First-principles data

Calculations on conduction electrons in La$_2$OTe$_2$ [Ibam] with HSE06 with spin–orbit coupling yield a Seebeck coefficient at 300 K and a carrier concentration of 1e+18 cm⁻³ of -366 μV/K, a Seebeck coefficient at 300 K and a carrier concentration of 1e+19 cm⁻³ of -180 μV/K and a Seebeck coefficient at 300 K and a carrier concentration of 1e+20 cm⁻³ of -54 μV/K.